{"compound": "W3MoGeSi7", "space_group": "Imm2", "system": "+2.4% biaxial strain in the (001) plane, other dimensions held", "method": "PBEsol", "remark": "doubtful", "energy relative to the unstrained structure [meV/atom]": 24.82}